DFT results

| crystal | symmetry | system | method | remark | result |
|---|---|---|---|---|---|
| InGaSSe | R3m, no. 160 | Co substitutional on In (next to 1 Ga and 3 S), 25% Co doping | HSE06+D3(BJ) | - | theoretical widest gap near the Fermi level 0.543 eV; theoretical gap between filled and empty levels 0.543 eV; net spin moment of the cell 2 μB; largest spin moment on one atom 2.060 μB |
| Cd<sub>2</sub>Si<sub>2</sub>PAs<sub>3</sub> | C2, no. 5 | - | hybrid DFT (HSE06) | - | formation energy -0.2 eV per atom |
| Cs<sub>2</sub>HfBr<sub>5</sub>I | I4mm, no. 107 | - | GW (G0W0 from HSE06) | - | theoretical band gap 5.3 eV |
| CdBe<sub>2</sub>S<sub>3</sub> | Cc, no. 9 | - | hybrid DFT (HSE06) | - | theoretical band gap 4.0 eV |
| HfTaSi | I4/mmm, no. 139 | (001) facet, 7.2 Å thick layer | r²SCAN+rVV10 | doubtful: it includes the strain energy of another functional's geometry | surface energy 2.2 J/m² |
| Sn2Si9C | P3m1 | neutral Si interstitial, 36-atom cell | WC | - | density of states within about 0.4 eV of the Fermi level 0.127 states/eV per atom |
| Zr<sub>2</sub>Co<sub>2</sub>Sn | P4/mbm, no. 127 | (100) facet, 7.1 Å thick layer | hybrid DFT (HSE06) | - | theoretical band gap 0.0 eV |
| Ta<sub>2</sub>CSi | P6<sub>3</sub>/mmc, no. 194 | neutral Ta self-interstitial, 32-atom host supercell, chemical potentials taken from the elemental phases | DFT (r2SCAN) | - | formation energy 2.6 eV |
| ZrSnSSe<sub>3</sub> | Pm, no. 6 | nanosheet, 1 ML | rev-vdW-DF2 | doubtful | ionization energy 6.1 eV |
| Na<sub>2</sub>LiRhH<sub>6</sub> | P-3m1, no. 164 | Ca substitutional on Na, site fraction 1/6 | TASK | doubtful: the moment doesn't fit the electron count, so bands are partly filled on this k-mesh | net spin moment of the cell 0.555 μB; largest spin moment on one atom 0.077 μB |
| TiNiGe<sub>2</sub> | P4/nmm, no. 129 | (100) facet, 11.0 Å thick layer | DFT (PBEsol) | - | density of states within about 0.2 eV of the Fermi level 0.801 states/eV per atom |
| Cd<sub>2</sub>Hg<sub>3</sub>S<sub>2</sub>Se<sub>3</sub> | Cm, no. 8 | - | PET-MAD-S 1.6 (machine-learned potential) | - | bulk modulus 50 GPa |
| ZrRhCuSi<sub>2</sub> | I-4m2, no. 119 | - | DFT (LDA) | doubtful: it includes the strain energy of another functional's geometry | formation energy -0.8 eV per atom |
| Ta<sub>3</sub>CN<sub>2</sub> | P-6m2, no. 187 | Si substitutional on C, site fraction 1/8 | OFR2 | doubtful: it includes the strain energy of another functional's geometry | substitution energy 3.6 eV |
| Zn<sub>3</sub>S<sub>2</sub>Te | P3m1, no. 156 | - | hybrid DFT (HSE06) | - | theoretical smallest direct gap 1.200 eV |
| BaNiGe | - | (001) film, about 8 Å thick (on the ordered crystal's own axes), with Si for the outermost Ge | DFT (r2SCAN) | - | density of states within about 0.2 eV of the Fermi level 0.737 states/eV per atom |
| Zn<sub>2</sub>GeSiAs<sub>4</sub> | I-4, no. 82 | - | MACE-MPA-0+D3(BJ) (machine-learned potential) | - | elastic constant C44 41.90 GPa; Poisson's ratio (Hill average) 0.325; longitudinal speed of sound in a polycrystal 4.778 km/s; transverse speed of sound in a polycrystal 2.430 km/s; elastic Debye temperature 289.3 K |
| TaRh<sub>2</sub>Al | P4/mmm, no. 123 | (110) facet, 8.1 Å thick layer | BEEF-vdW | - | density of states within about 0.2 eV of the Fermi level 0.782 states/eV per atom |
| LaTaO4 | I41/a | (001) surface, 11.5 Å film | vdW-DF2 | - | electron affinity 3.0 eV |
| CdC<sub>2</sub>O<sub>4</sub> | P2<sub>1</sub>/c, no. 14 | - | hybrid DFT (HSE06) | - | theoretical widest gap near the Fermi level 5.238 eV; theoretical gap between filled and empty levels 5.238 eV |
| Ag<sub>7</sub>InSn<sub>2</sub> | C2/m, no. 12 | - | hybrid DFT (HSE06) | - | volume 20 Å³ per atom |
| minium (Pb<sub>3</sub>O<sub>4</sub>) | - | Te substitutional on Pb (3-fold site), site fraction 1/12 | DFT (r2SCAN) | - | substitution energy 0.8 eV |
| RuAl<sub>6</sub> | Cmcm, no. 63 | Ge substitutional on Ru, site fraction 1/4 | MACE-MPA-0 (machine-learned potential) | - | substitution energy 3.7 eV |
| Ga<sub>2</sub>NAs | Pm, no. 6 | neutral As-on-N antisite (site 2 of 3), 24-atom host supercell, chemical potentials taken from the elemental phases | hybrid DFT (HSE06) | doubtful: it includes the strain energy of another functional's geometry | formation energy -0.9 eV |
| LiMgBN<sub>2</sub> | I-4m2, no. 119 | (100) facet, 15.1 Å thick layer | DFT (r2SCAN) | - | surface energy 0.8 J/m² |
| IrAl6Si2 | P31m | - | hybrid DFT (HSE06) | doubtful | density of states within about 0.4 eV of the Fermi level 0.215 states/eV per atom |
| Zr<sub>6</sub>VSb<sub>2</sub> | P31m, no. 157 | Si substitutional on Sb, site fraction 1/6 | hybrid DFT (HSE06) | - | substitution energy 0.3 eV |
| Mn<sub>2</sub>CuGe | P4/mmm, no. 123 | neutral Cu monovacancy, 32-atom host supercell, chemical potentials taken from the elemental phases | MACE-MPA-0 (machine-learned potential) | - | formation energy 0.9 eV |
| Tl<sub>2</sub>Cu<sub>2</sub>HfS<sub>4</sub> | C2/m, no. 12 | (010) facet, 3.7 Å thick layer | DFT (LDA) | - | ionization energy 5.4 eV |
| Mo3N2 | R-3m | P substituting for N, 1 in 14 | vdW-DF2 | - | density of states within about 0.4 eV of the Fermi level 0.564 states/eV per atom |
| Fe<sub>13</sub>Ge<sub>3</sub> | Pm-3m, no. 221 | Mg substitutional on Fe (site 2 of 4), site fraction 1/26 | DFT (PBEsol) | - | density of states within about 0.4 eV of the Fermi level 0.912 states/eV per atom; spin polarisation near the Fermi level -8.51 %; net spin moment of the cell 47.12 μB; largest spin moment on one atom 2.503 μB |
| Gd6BiO12 | R-3 | neutral O vacancy (next to 1 Bi), 38-atom cell, from the pure elements | hybrid DFT (HSE06) | doubtful: it includes the strain energy of another functional's geometry | formation energy -0.8 eV |